When ZrO2 (P21/c) is measured, the cohesive energy is 7.59 eV per atom (atomization enthalpy at 298 K, from measured heats, thermochemical cycle). When ZrO2 (tetragonal, P42/nmc) is measured, the density is 6.1 g/cm³ (high-temperature form).
Q: What does r²SCAN give for ZrO2 (space group P42/nmc) (no spin)?
A: The density is 6.04 g/cm³ and the cohesive energy is 7.51 eV/atom.

Q: What does r²SCAN give for ScIn₂S₄ (space group Imma, No. 74)?
A: The formation energy is -1.18 eV/atom.

Q: What does r²SCAN give for BiSi₂O₄ (space group C2, No. 5)?
A: The density is 4.59 g/cm³, the energy above competing phases is 42 meV/atom, the cohesive energy is 5.83 eV/atom and the states at Fermi level is 0.02 per eV per atom.

Task: estimate the r²SCAN+U+rVV10 result for PbMnO(BO3) (space group Pnma).
Answer: formation energy -2.11 eV/atom